| Compound | Space group | Theory | Result |
|---|---|---|---|
| Cl5 Na2 Te1 | Cmcm | r2SCAN+rVV10 | interband ε_2 at 0.5 eV 0.00; interband ε_2 at 0.75 eV 0.00; interband ε_2 at 1 eV 0.01; interband ε_2 at 1.25 eV 0.05; interband ε_2 at 1.5 eV 0.07; interband ε_2 at 2 eV 0.07 |
| Au1 C1 Ir1 Y2 | P4/mmm | r2SCAN | interband ε_2 at 3 eV 11; interband ε_2 at 5 eV 6.8 |
| P2 Sc6 Zn1 | P-62m | r2SCAN | interband ε_2 at 0.5 eV 25; interband ε_2 at 0.75 eV 17; interband ε_2 at 1 eV 21; interband ε_2 at 1.25 eV 22; interband ε_2 at 1.5 eV 23; interband ε_2 at 2 eV 15 |
| Ba2Pd8P | Amm2 | r2SCAN | interband ε_2 at 3 eV 10; interband ε_2 at 5 eV 5.0 |
| Co5 Fe1 | Cmmm | r2SCAN | interband ε_2 at 0.5 eV 56; interband ε_2 at 0.75 eV 36; interband ε_2 at 1 eV 25; interband ε_2 at 1.25 eV 23; interband ε_2 at 1.5 eV 23; interband ε_2 at 2 eV 23 |
| Fe1 Ni2 Pt1 | I-4m2 | r2SCAN | interband ε_2 at 3 eV 15; interband ε_2 at 5 eV 5.6 |
| Al1 Ir2 Mg4 Si1 | P-6m2 | r2SCAN | interband ε_2 at 3 eV 11; interband ε_2 at 5 eV 8.0 |
| Au2 In2 Sr1 | I4/mmm | r2SCAN | interband ε_2 at 3 eV 7.7; interband ε_2 at 5 eV 5.5 |